First-principles data

| crystal | symmetry | theory | result |
|---|---|---|---|
| Ba₃O | P6₃/mcm | r2SCAN, from the optical spectrum | plasma energy of the free electrons 2.17 eV |
| V₁₂CoGa₃ | Pmmm | r2SCAN meta-GGA | magnetic moment 0.0 μB per atom |